{"compound": "CrB2O6 (001) surface", "space_group": "P2_1", "method": "r2SCAN+rVV10", "semilocal ionisation energy [eV]": 9.21, "semilocal electron affinity [eV]": 6.73}
{"compound": "Mg5Rh2Pt4Sn (106) surface", "space_group": "P4/mmm", "method": "DFT (r2SCAN)", "remark": "on (106), S next to Mg and Rh, H to Rh", "energy of H2S's fragments side by side in r2SCAN [eV]": -2.18}
{"compound": "CsAs2Se3", "space_group": "Pnma", "method": "r2SCAN+rVV10", "density [g/cm³]": 4.69, "energy above competing phases [meV/atom]": -17, "cohesive energy [eV/atom]": 3.06}
{"compound": "ZnNi(CN)4", "space_group": "P42/mcm", "method": "HSEsol", "energy of formation [eV per atom]": 0.18}
{"compound": "HgPb3", "space_group": "Pm-3m", "method": "DFT (r2SCAN)", "volume [Å³ per atom]": 29.4}
{"compound": "LiNiIrSi", "space_group": "F-43m", "method": "DFT (r2SCAN)", "net moment [μB per atom]": 0.00}
{"compound": "HgS5", "space_group": "P-4b2", "method": "r2SCAN+rVV10", "calculated band gap [eV]": 1.05}
{"compound": "RbSn30MoSe32", "space_group": "P1", "method": "r2SCAN+rVV10", "density [g/cm³]": 5.97, "energy above competing phases [meV/atom]": 36}
{"compound": "Zr6Ni7Sn6 (10-12) surface", "space_group": "P3m1", "system": "no spin", "method": "DFT (r2SCAN)", "surface energy [J/m²]": 1.84}
{"compound": "Pb7Cr8SnO32", "space_group": "P1", "method": "DFT (r2SCAN)", "calculated band gap [eV]": 1.50}
{"compound": "In2SbSe2", "space_group": "P-3m1", "method": "hybrid DFT (HSE06)", "calculated least direct gap [eV]": 0.72, "calculated band gap with spin-orbit coupling [eV]": 0.42}
{"compound": "TlHo2(AsO4)3", "space_group": "Fddd", "method": "G0W0 with the Bethe-Salpeter equation (from r2SCAN)", "remark": "4f levels left out", "calculated optical gap by G0W0 and the Bethe-Salpeter equation [eV]": 4.32, "calculated binding energy of the exciton that the optical gap counts [eV]": 0.56}
{"compound": "BaSc3InO2", "space_group": "P4/nmm", "method": "DFT (r2SCAN)", "shear modulus [GPa]": 27, "Young's modulus [GPa]": 67}
{"compound": "Hf4Ta2TlPbB8", "space_group": "P3m1", "method": "DFT (r2SCAN)", "volume [Å³ per atom]": 13.1}
{"compound": "NaCu2Ga3", "space_group": "P4/nmm", "method": "r2SCAN+rVV10", "bulk modulus [GPa]": 27}
{"compound": "CaZnPbAs2", "space_group": "R3m", "method": "hybrid DFT (HSE06)", "calculated least direct gap [eV]": 0.96}
{"compound": "GeO(SO4)", "space_group": "C2/c", "method": "hybrid DFT (HSE06)", "calculated least direct gap [eV]": 5.68}
{"compound": "Sr2Pt2Al", "space_group": "Immm", "method": "DFT (r2SCAN)", "bulk modulus [GPa]": 67}
{"compound": "Rb4NaCuO3", "space_group": "C2/m", "method": "hybrid DFT (HSE06)", "calculated band gap [eV]": 2.11}
{"compound": "VPt3 (111) surface", "space_group": "Pm-3m", "system": "sites: 2", "method": "the study of adsorption in the RPA (on RPBE's orbitals and structures)", "energy of CO on one atom less that at its best other site, in the RPA [eV]": -0.05}
{"compound": "Ba2PI", "space_group": "R-3m", "method": "hybrid DFT (HSE06)", "calculated band gap [eV]": 2.01}
{"compound": "V6N7", "space_group": "P-6m2", "method": "DFT (r2SCAN)", "density [g/cm³]": 6.08, "energy above competing phases [meV/atom]": 81, "cohesive energy [eV/atom]": 5.91, "states at Fermi level [per eV per atom]": 0.35}
{"compound": "Hf3Nb4N8 (11-22) surface", "space_group": "P6_3/mmc", "method": "DFT (r2SCAN)", "surface energy [J/m²]": 2.43}
{"compound": "SiS2", "space_group": "I-42d", "method": "hybrid DFT (HSE06)", "net moment [μB per atom]": 0.00}
{"compound": "Mg7V8O15", "space_group": "Immm", "method": "hybrid DFT (HSE06)", "calculated least direct gap [eV]": 2.87}
{"compound": "Ta2W2O11", "space_group": "R-3m", "method": "r2SCAN+D4", "volume [Å³ per atom]": 15.5}
{"compound": "ZrSn3O8", "space_group": "Cmmm", "system": "(110) surface", "method": "DFT (r2SCAN)", "surface energy [J/m²]": 1.42}
{"compound": "Y2Bi12HfRuO24", "space_group": "R-3", "method": "hybrid DFT (HSE06)", "calculated band gap with spin-orbit coupling [eV]": 1.91}
{"compound": "Na23In(CN2)12", "space_group": "Cm", "method": "derived from HSE06, and from the study of self-trapping (r2SCAN, with the carrier's self-interaction removed)", "calculated band gap less the depth of the self-trapped hole's level [eV]": 1.19}
{"compound": "GaSiAsSe", "space_group": "R3m", "method": "hybrid DFT (HSE06)", "calculated least direct gap [eV]": 2.27, "calculated band gap with spin-orbit coupling [eV]": 1.64}
{"compound": "Pt6SnTe", "space_group": "I4mm", "method": "DFT (r2SCAN)", "energy of formation [eV per atom]": -0.19}
{"compound": "PbCd5O4(BO3)2", "space_group": "Pnma", "method": "DFT (r2SCAN)", "net moment [μB per atom]": 0.00}